Q: What does r2SCAN meta-GGA give for Sm<sub>5</sub>Pt<sub>2</sub>In (space group #140)?
A: The modulus of rigidity (G) is 17 GPa and the elastic modulus is 47 GPa.

Task: estimate the GGA-PBEsol result for Zr<sub>2</sub>GeSiSe<sub>2</sub> (space group #115).
Answer: E<sub>f</sub> -1.16 eV per atom

Task: estimate the r2SCAN meta-GGA result for KZr<sub>3</sub>C<sub>2</sub>S<sub>2</sub> (space group #166).
Answer: density ρ 4.87 g/cm³, ΔE vs. competing phases 26 meV atom⁻¹, E<sub>coh</sub> 6.28 eV per atom and total density of states (TDOS) at E<sub>F</sub> 0.13 per eV per atom

Task: estimate the r2SCAN meta-GGA result for MnFe<sub>3</sub>Ga (space group #11).
Answer: bulk modulus 132 GPa

Task: estimate the r2SCAN+rVV10 result for CsZr<sub>12</sub>Ge<sub>12</sub>Sb<sub>8</sub>Te<sub>4</sub> (space group #65).
Answer: density ρ 6.88 g/cm³, ΔE vs. competing phases -5 meV atom⁻¹, E<sub>coh</sub> 4.94 eV per atom and total density of states (TDOS) at E<sub>F</sub> 0.26 per eV per atom

Task: estimate the r2SCAN meta-GGA result for Mo<sub>2</sub>P<sub>3</sub> (space group #187).
Answer: V/N 15.6 Å³ per atom

Task: estimate the r2SCAN meta-GGA result for the (0001) surface of Ta6Nb3Hg3N4 (space group P-31m) (remark: on (0001), next to Nb).
Answer: dissociative chemisorption energy of H<sub>2</sub> with fragments on neighbouring sites at the r²SCAN level -0.33 eV

Task: estimate the r2SCAN meta-GGA result for ScRh5 (space group Cmmm).
Answer: magnetization M 0.00 μB/atom

Task: estimate the r2SCAN+rVV10 result for AcSi(043) (space group #63).
Answer: vacuum work function 2.65 eV

Task: estimate the G0W0 with the Bethe-Salpeter equation (from r2SCAN) result for GaNbSi<sub>22</sub>O<sub>48</sub> (space group #5).
Answer: computed G0W0+BSE optical gap 6.01 eV and computed excitonic binding energy entering the optical bandgap 1.02 eV

Q: What does r2SCAN+rVV10 give for HfZnAs<sub>2</sub> (space group #122)?
A: The V/N is 24.9 Å³ per atom.

Q: What does HSE06 hybrid DFT give for stannic selenide (SnSe<sub>2</sub>) (space group #43)?
A: The computed bandgap is 2.40 eV.
Experimentally, SnSe2 (trigonal, P-3m1) has a band gap of 0.97 eV (indirect).

Task: estimate the GGA-PBEsol result for Cu<sub>6</sub>Ga<sub>2</sub>Al(10-10) (space group #189).
Answer: vacuum work function 4.71 eV

Q: What does GGA-PBEsol give for RaIrGa4 (space group Pmma)?
A: The computed bandgap is 0.00 eV.

Q: What does HSE06 hybrid DFT give for ScAl3C3 (space group P63/mmc)?
A: The computed smallest direct band-gap energy E<sub>g</sub>,dir is 2.32 eV, the density ρ is 3.33 g/cm³ and the ΔE vs. competing phases is -87 meV atom⁻¹.

Task: estimate the r2SCAN meta-GGA result for AlB<sub>2</sub>P<sub>3</sub>(33-1) (space group #9).
Answer: γ<sub>surf</sub> 1.26 J/m2